Simulation summary

* LaSc2InN (space group P4/mmm): PBEsol mean density of states in a window of roughly ±0.4 eV centred on E$_F$ 0.598 states/eV per atom, largest normal-mode wavenumber at the simulation cell's Brillouin-zone center 449.9 1/cm
* InBPSb (space group R3m): vdW-DF3-opt1 volume 22 Å³/atom
* Ba$_2$IrCu (space group #38): LDA volume 27 Å³/atom
* Li$_2$SiSe$_3$ (space group #9): AM05 volume 23 Å³/atom